DFT results

TiCoNiCu (Pmmm) was studied in LDA, where its formation energy equals -0.36 eV per atom. Pd2PtSn4 (C2/m) was studied in optPBE-vdW, where its density of states within about 0.2 eV of the Fermi level equals 0.401 states/eV per atom. Ni7Ir (P4/mmm) was studied in r²SCAN, where its density of states within about 0.2 eV of the Fermi level equals 1.199 states/eV per atom, its spin polarisation near the Fermi level equals -65.19 % and its largest spin moment on one atom equals 0.810 μB. Within MEAM (force field), AuCd-type MoPt (under uniaxial strain of -1% in the [100] direction) is found to have a volume of 14.7 Å³ per atom. Within OFR2, CdTiWO6 (P-31c) is found to have a hole mass (harmonic mean over directions) of 1.046 m_e. Within HSE06, La3Ru2Zn4 (C2/m) is found to have a volume of 22.3 Å³ per atom. Within SCAN+rVV10, CSe2 (P4_2/mnm) (remark: doubtful: it relaxed to a cell whose proportions differ from the given one's by over 8%) is found to have a calculated band gap of 2.57 eV. Zr6MnSn2 (P-62m) (at a pressure of 8 GPa) was studied in PBEsol, where its density of states within about 0.2 eV of the Fermi level equals 1.032 states/eV per atom. Mg4SnS2Se3 (R-3m) was studied in PBEsol, where its hole mass (harmonic mean over directions) equals 0.736 m_e. TiMo5Ir2 (P-4m2) (under uniaxial strain of +4.5% in the [100] direction, other dimensions fixed) was studied in r²SCAN, where its density of states within about 0.2 eV of the Fermi level equals 0.991 states/eV per atom, its energy relative to the unstrained cell equals 43.97 meV/atom and its uniaxial stress, positive in tension equals 19.52 GPa. Within mBEEF, NbMoW5 (Cm) is found to have a density of states within about 0.2 eV of the Fermi level of 0.408 states/eV per atom. Within r²SCAN, HfMo2N2 (Immm) is found to have a bulk modulus of 290 GPa. Within r²SCAN, Mg2LaAs2 (P-3m1) ((0001) plane strained biaxially by +4.5%) is found to have a strain normal to the (0001) plane of -3.485 %. Within PBEsol, ordered Sn1.75Si0.25C (P3m1) (remark: without LO-TO splitting) is found to have a highest zone-center phonon frequency of 1185 cm⁻¹. Within r²SCAN+rVV10, Sb6SeTe8 (P3m1) is found to have a formation energy of -0.14 eV per atom. ordered Cd2Ge0.5Si0.5O4 (P2/m) was studied in LAK, where its mean electron effective mass equals 0.22 electron masses. Within PBEsol, InB2P2Sb (P3m1) (fixed GaB2P2Sb cell) is found to have a calculated band gap of 0.00 eV. Zr2Sn (P4/nmm) was studied in PBEsol, where its density of states within about 0.2 eV of the Fermi level equals 0.725 states/eV per atom, its shear modulus (Hill average) equals 33.88 GPa, its Young's modulus (Hill average) equals 92.22 GPa, its elastic constant C11 equals 123.8 GPa, its elastic constant C12 equals 111.9 GPa and its elastic constant C13 equals 79.43 GPa. Within PBEsol+DMFT, CoPt2Cu3 (Pmmm) is found to have a largest lasting moment of a d shell in the paramagnet of 1.339 μB, a largest instantaneous moment of a d shell of 1.789 μB and a mass enhancement of the quasiparticles of 2.415. C3H3FN2O3 (P2_1/m) was studied in r²SCAN+D3(BJ), where its bulk modulus equals 10 GPa. V7Ir (I4/mmm) was studied in PET-OMat-S (machine-learned potential), where its volume equals 13.4 Å³ per atom. Within PBEsol, YScTl2Se4 (P2/m) is found to have a bulk modulus of 47 GPa. YAuOSe (Cmme) was studied in SevenNet-l3i5 (machine-learned potential), where its shear modulus (Hill average) equals 31.60 GPa, its Young's modulus (Hill average) equals 83.96 GPa, its Poisson's ratio (Hill average) equals 0.328, its longitudinal speed of sound in a polycrystal equals 3.870 km/s, its transverse speed of sound in a polycrystal equals 1.957 km/s and its elastic Debye temperature equals 244.1 K. AgC4P3 (Ima2) was studied in B1WC, where its calculated band gap equals 0.63 eV.